Simulation summary

Hf4MgN5 [I4/m] / r2SCAN+rVV10 / modulus of rigidity (G) 187 GPa / Young's modulus 453 GPa
As2S4Sn3Te2 [R-3m] / HSE06 / computed minimum direct band gap 0.23 eV